r2SCAN+rVV10 shifted to the HSE06 gap predicts that C2H9N9O in P-1 has an index of refraction at 23° to the b-axis for a wavelength of 589 nm of 1.61, a RI at 589 nm (vibration direction 41° from a) of 1.70 and a principal index of refraction at λ = 589 nm with vibration direction 20° from c of 1.80.
r2SCAN+rVV10 shifted to the HSE06 gap gives low-temperature orthorhombic ammonia borane (NH3BH3) a refractive index along the a axis at 589 nm of 1.58, a refractive index along the b axis at 589 nm of 1.56 and a refractive index along the c axis at 589 nm of 1.52.